DFT results

compound & symmetry & theory & result \\
\hline
Ni$_3$BAs & C2/m, No. 12 & r²SCAN & V$_{zz}$(B) 0.32 ×10²¹ V/m²; EFG asymmetry (B) 0.31; B quadrupolar coupling magnitude 0.317 MHz; maximum boron nuclear quadrupole resonance (NQR) frequency 0.161 MHz; V$_{zz}$(As) -10.9 ×10²¹ V/m²; EFG asymmetry (As) 0.03 \\
C$_{10}$H$_4$Fe$_2$O$_7$S & P$\bar{1}$, No. 2 & r2SCAN+rVV10 & V$_{zz}$(S) -10.5 ×10²¹ V/m²; EFG asymmetry (S) 0.73; S quadrupolar coupling magnitude 17.6 MHz; maximum sulfur nuclear quadrupole resonance (NQR) frequency 9.56 MHz \\
NiPr$_2$O$_4$ & I4/mmm, No. 139 & r2SCAN+U & V$_{zz}$(Ni) 11.3 ×10²¹ V/m²; EFG asymmetry (Ni) 0.00; Ni quadrupolar coupling magnitude 44.2 MHz; maximum nickel nuclear quadrupole resonance (NQR) frequency 22.1 MHz \\
In$_4$MnCaS$_8$ & R3m, No. 160 & r²SCAN & V$_{zz}$(Ca) 0.72 ×10²¹ V/m²; EFG asymmetry (Ca) 0.00; Ca quadrupolar coupling magnitude 0.714 MHz; maximum calcium nuclear quadrupole resonance (NQR) frequency 0.153 MHz; V$_{zz}$(Mn) -0.14 ×10²¹ V/m²; EFG asymmetry (Mn) 0.20 \\
ScFeCo2 & R-3m & r²SCAN & V$_{zz}$(Co) 5.73 ×10²¹ V/m²; EFG asymmetry (Co) 0.52; Co quadrupolar coupling magnitude 58.2 MHz; maximum cobalt nuclear quadrupole resonance (NQR) frequency 12.1 MHz \\
CrFeCoO$_4$ & Imma, No. 74 & r2SCAN+U & V$_{zz}$(Co) 9.87 ×10²¹ V/m²; EFG asymmetry (Co) 0.70; Co quadrupolar coupling magnitude 100 MHz; maximum cobalt nuclear quadrupole resonance (NQR) frequency 20.4 MHz; V$_{zz}$(Fe) 0.53 ×10²¹ V/m²; EFG asymmetry (Fe) 0.26 \\
Al$_2$SiTe & I$\bar{4}$2d, No. 122 & r2SCAN+rVV10 & V$_{zz}$(Al) -5.16 ×10²¹ V/m²; EFG asymmetry (Al) 0.50; Al quadrupolar coupling magnitude 18.3 MHz; maximum aluminum nuclear quadrupole resonance (NQR) frequency 5.25 MHz; V$_{zz}$(Si) -0.173 ×10²¹ V/m²; EFG asymmetry (Si) 0.00 \\
Y8RhIn3 & P63mc & r²SCAN & V$_{zz}$(Rh) 3.17 ×10²¹ V/m²; EFG asymmetry (Rh) 0.00; V$_{zz}$(In) 5.35 ×10²¹ V/m²; EFG asymmetry (In) 0.76; In quadrupolar coupling magnitude 99.8 MHz; maximum indium nuclear quadrupole resonance (NQR) frequency 15.8 MHz \\
GaZn$_3$Cu$_4$ & P4/mmm, No. 123 & r²SCAN & V$_{zz}$(Cu) 0.55 ×10²¹ V/m²; EFG asymmetry (Cu) 0.57; Cu quadrupolar coupling magnitude 2.91 MHz; maximum copper nuclear quadrupole resonance (NQR) frequency 1.53 MHz; V$_{zz}$(Ga) 0.12 ×10²¹ V/m²; EFG asymmetry (Ga) 0.00 \\
CaRu2SiAs & I4mm & r²SCAN & V$_{zz}$(Ca) -2.95 ×10²¹ V/m²; EFG asymmetry (Ca) 0.00; Ca quadrupolar coupling magnitude 2.91 MHz; maximum calcium nuclear quadrupole resonance (NQR) frequency 0.624 MHz; V$_{zz}$(Ru) 4.48 ×10²¹ V/m²; EFG asymmetry (Ru) 0.74 \\
CaPdAs & I41md & r²SCAN & V$_{zz}$(Ca) -0.43 ×10²¹ V/m²; EFG asymmetry (Ca) 0.95; Ca quadrupolar coupling magnitude 0.419 MHz; maximum calcium nuclear quadrupole resonance (NQR) frequency 0.081 MHz; V$_{zz}$(As) -2.78 ×10²¹ V/m²; EFG asymmetry (As) 0.71 \\
NiTiP & Pnma, No. 62 & r²SCAN & V$_{zz}$(Ti) 1.20 ×10²¹ V/m²; EFG asymmetry (Ti) 0.24; Ti quadrupolar coupling magnitude 7.15 MHz; maximum titanium nuclear quadrupole resonance (NQR) frequency 1.52 MHz; V$_{zz}$(Ni) 1.83 ×10²¹ V/m²; EFG asymmetry (Ni) 0.03 \\
PtNiZnO$_4$ & Imma, No. 74 & r2SCAN+U & V$_{zz}$(Zn) -4.22 ×10²¹ V/m²; EFG asymmetry (Zn) 0.56; Zn quadrupolar coupling magnitude 12.4 MHz; maximum zinc nuclear quadrupole resonance (NQR) frequency 3.54 MHz; V$_{zz}$(Ni) 5.56 ×10²¹ V/m²; EFG asymmetry (Ni) 0.12 \\
V$_3$Ti$_3$C & Fd$\bar{3}$m, No. 227 & r²SCAN & V$_{zz}$(Ti) -6.26 ×10²¹ V/m²; EFG asymmetry (Ti) 0.15; Ti quadrupolar coupling magnitude 37.4 MHz; maximum titanium nuclear quadrupole resonance (NQR) frequency 7.99 MHz; V$_{zz}$(C) -0.19 ×10²¹ V/m²; EFG asymmetry (C) 0.00 \\
Th2NiB10 & Pbam & r²SCAN & V$_{zz}$(Th) 5.74 ×10²¹ V/m²; EFG asymmetry (Th) 0.74; Th quadrupolar coupling magnitude 432 MHz; maximum thorium nuclear quadrupole resonance (NQR) frequency 119 MHz; V$_{zz}$(Ni) 2.43 ×10²¹ V/m²; EFG asymmetry (Ni) 0.44 \\
ScRhAs & P-62m & r²SCAN & V$_{zz}$(Sc) -0.86 ×10²¹ V/m²; EFG asymmetry (Sc) 0.60; Sc quadrupolar coupling magnitude 4.59 MHz; maximum scandium nuclear quadrupole resonance (NQR) frequency 0.947 MHz; V$_{zz}$(Rh) 2.54 ×10²¹ V/m²; EFG asymmetry (Rh) 0.79 \\
Y7C3OI6 & Pmma & r2SCAN+rVV10 & V$_{zz}$(O) -1.32 ×10²¹ V/m²; EFG asymmetry (O) 0.27; O quadrupolar coupling magnitude 0.819 MHz; maximum oxygen nuclear quadrupole resonance (NQR) frequency 0.242 MHz \\
Zn$_2$Sr$_2$BaSi$_2$ & R$\bar{3}$m, No. 166 & r2SCAN+rVV10 & V$_{zz}$(Ba) -6.90 ×10²¹ V/m²; EFG asymmetry (Ba) 0.00; Ba quadrupolar coupling magnitude 39.4 MHz; maximum barium nuclear quadrupole resonance (NQR) frequency 19.7 MHz; V$_{zz}$(Sr) -1.30 ×10²¹ V/m²; EFG asymmetry (Sr) 0.00 \\
CuNa$_2$Sb$_2$ & C2/m, No. 12 & r2SCAN+rVV10 & V$_{zz}$(Cu) 1.62 ×10²¹ V/m²; EFG asymmetry (Cu) 0.78; Cu quadrupolar coupling magnitude 8.64 MHz; maximum copper nuclear quadrupole resonance (NQR) frequency 4.74 MHz \\
LiSr4Mo3O12 & Im-3m & r2SCAN+U & V$_{zz}$(Li) 0.00 ×10²¹ V/m²; V$_{zz}$(Sr) -1.16 ×10²¹ V/m²; EFG asymmetry (Sr) 0.00; Sr quadrupolar coupling magnitude 8.59 MHz; maximum strontium nuclear quadrupole resonance (NQR) frequency 1.43 MHz; V$_{zz}$(Mo) -9.16 ×10²¹ V/m² \\
Rb$_2$KGeBr$_5$ & Cmc2$_1$ & r2SCAN+rVV10 & V$_{zz}$(K) 1.50 ×10²¹ V/m²; EFG asymmetry (K) 0.51; K quadrupolar coupling magnitude 2.19 MHz; maximum potassium nuclear quadrupole resonance (NQR) frequency 1.14 MHz; V$_{zz}$(Ge) -4.91 ×10²¹ V/m²; EFG asymmetry (Ge) 0.79 \\
AlPS$_4$ & P2$_1$/c, No. 14 & r2SCAN+rVV10 & V$_{zz}$(Al) 1.21 ×10²¹ V/m²; EFG asymmetry (Al) 0.51; Al quadrupolar coupling magnitude 4.29 MHz; maximum aluminum nuclear quadrupole resonance (NQR) frequency 1.23 MHz; V$_{zz}$(P) 0.52 ×10²¹ V/m²; EFG asymmetry (P) 0.62 \\
TiHf$_4$C$_5$ & I4/m, No. 87 & r²SCAN & V$_{zz}$(Hf) 2.12 ×10²¹ V/m²; EFG asymmetry (Hf) 0.05; Hf quadrupolar coupling magnitude 173 MHz; maximum hafnium nuclear quadrupole resonance (NQR) frequency 37.0 MHz; V$_{zz}$(Ti) 1.34 ×10²¹ V/m²; EFG asymmetry (Ti) 0.00 \\
Ag$_2$Rb$_3$HP$_4$O$_{14}$ & P$\bar{1}$, No. 2 & r²SCAN & V$_{zz}$(Ag) -5.58 ×10²¹ V/m²; EFG asymmetry (Ag) 0.61; V$_{zz}$(H) 0.48 ×10²¹ V/m²; EFG asymmetry (H) 0.36; H quadrupolar coupling magnitude 0.033 MHz; maximum hydrogen nuclear quadrupole resonance (NQR) frequency 0.028 MHz \\